Computed values

1. Mg2Al2S5 (space group P-3m1): Boltzmann equation in the hybrid HSE06+D3 ratio of the best direction's lattice thermal conductivity to the worst's at 300 K by the Boltzmann equation in HSE06 7.64, share of the lattice thermal conductivity that is tunnelling between modes at 300 K by the Boltzmann equation in HSE06 1.62 %, mean width of the phonons, as a share of their frequency, at 300 K by the Boltzmann equation in HSE06 1.19 %, lattice thermal conductivity in its worst direction at 300 K by the Boltzmann equation in HSE06 2.20 W/(m K), mean lattice thermal conductivity at 300 K by the Boltzmann equation in HSE06 11.94 W/(m K), mean lattice thermal conductivity in HSE06 at 300 K in grains of 20 nm 4.627 W/(m K)
2. SrLa2O4 (space group Fd-3m, No. 227): Boltzmann equation in the hybrid HSE06 ratio of the best direction's lattice thermal conductivity to the worst's at 300 K by the Boltzmann equation in HSE06 1.00, lattice thermal conductivity in its worst direction at 300 K by the Boltzmann equation in HSE06 7.82 W/(m K), mean width of the phonons, as a share of their frequency, in HSE06 at 300 K 2.9 %, mean lattice thermal conductivity at 300 K by the Boltzmann equation in HSE06 7.82 W/(m K)
3. La4AuTe3 (space group Cmmm, No. 65): Boltzmann equation in the hybrid HSE06 (remark: without scattering by electrons or spins, k-mesh untested; metallic, and in good metals electrons carry most of the heat; the lattice part leaves out scattering by electrons, so may be too high) ratio of the best direction's lattice thermal conductivity to the worst's at 300 K by the Boltzmann equation in HSE06 1.04, lattice thermal conductivity in its worst direction at 300 K by the Boltzmann equation in HSE06 9.13 W/(m K), mean lattice thermal conductivity in HSE06 at 300 K 9.27 W/(m K)
4. sinoite (disilicon dinitride oxide): Boltzmann equation in the hybrid HSE06 ratio of the best direction's lattice thermal conductivity to the worst's at 300 K by the Boltzmann equation in HSE06 1.29, lattice thermal conductivity in its worst direction at 300 K by the Boltzmann equation in HSE06 76.67 W/(m K), mean width of the phonons, as a share of their frequency, in HSE06 at 300 K 0.4 %, mean lattice thermal conductivity at 300 K by the Boltzmann equation in HSE06 91.41 W/(m K)